Pd2GeSi (space group Pmn21, no. 31), (100) slab, 5.2-Å-thick slab
functional: GGA-PBE
density of states within about 0.2 eV of the Fermi level: 0.383 states/eV per atom

HfSe (space group P-6m2, no. 187), (11-20) slab, 3.5-Å-thick slab
functional: GGA-PBEsol
density of states within about 0.2 eV of the Fermi level: 1.293 states/eV per atom

Fe3Co2Ni (space group P4/mmm, no. 123)
functional: vdW-DF
density of states within about 0.2 eV of the Fermi level: 1.023 states/eV per atom
spin polarisation near the Fermi level: -73.97 %
largest spin moment on one atom: 2.709 μB

NbW4 (space group R-3m, no. 166), (0001) slab, 4.6-Å-thick slab
functional: GGA-PBE
density of states within about 0.2 eV of the Fermi level: 1.137 states/eV per atom

TaSnTe4 (space group P2/m, no. 10)
functional: GGA-PBEsol
density of states within about 0.2 eV of the Fermi level: 0.426 states/eV per atom

HfZr (space group P-6m2, no. 187), (11-20) slab, 6.3-Å-thick slab
functional: GGA-PBE
remark: doubtful
density of states within about 0.2 eV of the Fermi level: 1.102 states/eV per atom

boron phosphide, thin film exposing the (10-10) face, ≈8 Å thick, B → Al substitution at the outermost B sites
functional: GGA-PBEsol
density of states within about 0.2 eV of the Fermi level: 0.275 states/eV per atom

GeSiC (space group C2/m, no. 12), (010) slab, 5.1-Å-thick slab
functional: LDA
density of states within about 0.2 eV of the Fermi level: 0.421 states/eV per atom